RhSb [Pnma], (001) surface, 6.3 Å film | GGA-PBEsol | near-Fermi-level density of states (DOS, window half-width ≈ 0.2 eV) 0.433 states/eV per atom
magnesium cadmium zinc sulfide (Mg3Cd3Zn2S8) [P-4] | WC | theoretical largest gap near E_F 2.112 eV | theoretical ε(lowest unoccupied) − ε(highest occupied) 2.112 eV
intermetallic Mn2PtPd (110) surface [Pmmm], d_slab = 4.4 Å | PBEsol+SOC (remark: not the ground state) | E_vac − E_F 4.57 eV
HfCo2NiSi5 [P3m1], neutral Si vacancy (site 4 of 5), 36-atom cell, from the pure elements | optB86b-vdW (remark: doubtful: it includes the strain energy of another functional's geometry) | E_form 2.48 eV